Simulation summary

Ba3Zn2P4 (space group C2/m), In incorporated on the Zn sublattice (InZn), substitution level 1/8 by vdW-DF-cx (remark: doubtful: it includes the strain energy of another functional's geometry) => substitution energy 0.32 eV